First-principles data

| Formula | Space group | Functional | Result |
|---|---|---|---|
| ZnBeSe2 | Cm | r²SCAN shifted to the HSE06 gap | RI (long-wavelength limit) 2.41; optical permittivity ε_opt 5.81; refractive index at 589 nm 2.52; long-wavelength birefringence 0.028; birefringence at 589 nm 0.031; Vd 18 |
| Nd3Bi7 | Immm | r²SCAN+rVV10 | ΔEf -0.71 eV/atom |
| SrLaCuGaO5 | #9 | r²SCAN+U | closest Ga–O contact distance 1.81 angstrom; closest Cu–O contact distance 1.93 angstrom; closest La–O contact distance 2.45 angstrom; closest Sr–O contact distance 2.52 angstrom |
| Sr2Ag3In | #8 | r2SCAN meta-GGA | hyperbolic bandwidth 0.00 eV; average interband contribution to Im(ε) in the 800–2500 nm range 43 |
| Y2Ni3RuGe4 | P-4m2 | r2SCAN meta-GGA | average partial charge on yttrium by Bader partitioning 1.75 e; average partial charge on nickel by Bader partitioning -0.53 e; average partial charge on ruthenium by Bader partitioning -0.66 e; average partial charge on germanium by Bader partitioning -0.31 e |
| V3Rh3Pt2 | #47 | r²SCAN+SOC | magnetocrystalline anisotropy K 1.14 MJ/m³; magnetocrystalline energy 0.26 meV per magnetic atom |
| C6H11Cl3O2 | #4 | r²SCAN+rVV10 | C 2p orbital occupancy per atom 2.8; occupied C 2p band centre relative to the VBM -4.48 eV; H 1s orbital occupancy per atom 0.7; occupied H 1s band centre relative to the VBM -4.81 eV; O 2p orbital occupancy per atom 4.8; occupied O 2p band centre relative to the VBM -3.45 eV |
| RbNa2BN2 | #139 | r2SCAN meta-GGA | volume 15.7 Å3/atom |
| Ti4NbIr5 | #123 | r2SCAN meta-GGA | closest Ti–Ir contact distance 2.63 angstrom; closest Nb–Ir contact distance 2.86 angstrom |
| AuAsSe4 | P-1 | r²SCAN+rVV10 | effective hole mass 7° away from the [111] direction 0.89 m0; effective hole mass 14° away from the [11−1] direction 1.4 m0; effective hole mass 12° away from the [1−10] direction 3.1 m0 |
| TaNb5W2 | #139 | r2SCAN meta-GGA | Fermi-level density of states g(EF) in the presence of SOC 1.06 per eV per atom; atomization energy per atom with SOC 6.82 eV/atom |
| C6H6Cl2CuN4 | #4 | HSE06 hybrid DFT | theoretical minimum direct band gap 2.88 eV |
| La21Fe8Sn7C12 | #225 | r2SCAN meta-GGA | G 40.6 GPa; tensile modulus 100 GPa; Poisson's ratio ν 0.23; ρ 6.35 g cm⁻³; K 62.9 GPa; universal anisotropy factor AU 0.07 |
| BaZn3(CO3)4 | R32 | r2SCAN meta-GGA | closest C–O contact distance 1.27 angstrom; closest Zn–O contact distance 2.02 angstrom; closest Ba–O contact distance 2.59 angstrom |
| BaTi4Te8 | #166 | r²SCAN+rVV10 | Te 5p orbital occupancy per atom 4.6; centroid of the occupied Te 5p PDOS (EF = 0) -2.95 eV |
| La7HgBr12 | #148 | r²SCAN+rVV10 | closest La–Br contact distance 3.04 angstrom; closest La–Hg contact distance 3.08 angstrom |
| Pt12AgGa3 | #123 | r2SCAN meta-GGA | absorption cross section per particle volume (C_abs/V) for a small sphere immersed in water, 400 to 700 nm 12 μm²/μm³; absorption cross section per particle volume (C_abs/V) for a small sphere immersed in water, 700 to 1350 nm 4.2 μm²/μm³ |
| K2TlBO3 | Pmmn | r2SCAN meta-GGA | ΔE(VB1–VB2) 0.00 eV |
| Rb3MgNi2F9 | #164 | r²SCAN+U | ΔEf -2.95 eV/atom |
| La4NiRu2 | #43 | r2SCAN meta-GGA | bare plasma frequency ωpl 1.63 eV; root-mean-square Fermi velocity 2.00 ×10⁵ m/s; figure of merit ρ0λ 39.8 ×10⁻¹⁶ Ω m²; lowest plasma frequency ωp 1.62 eV; plasma frequency along the direction where it is highest 1.65 eV; ρ × λ (best axis) 38.5 ×10⁻¹⁶ Ω m² |
| Ca3ZnGe5O14 | #150 | r2SCAN meta-GGA | theoretical Eg 3.26 eV |
| CoRh3Ir4 | #12 | r2SCAN meta-GGA | bare plasma frequency ωpl 5.71 eV; root-mean-square Fermi velocity 4.10 ×10⁵ m/s; figure of merit ρ0λ 6.80 ×10⁻¹⁶ Ω m²; lowest plasma frequency ωp 4.87 eV; plasma frequency along the direction where it is highest 6.98 eV; ρ × λ (best axis) 4.90 ×10⁻¹⁶ Ω m² |
| ZrCr5P3 | #11 | r2SCAN meta-GGA | lightness (L*) 79; CIE 1976 a* coordinate 1; b* value 3; CIE 1976 a,b chroma 3 |
| Mg5PdAu4 | P4/mmm | r2SCAN meta-GGA | volume 17.1 Å3/atom |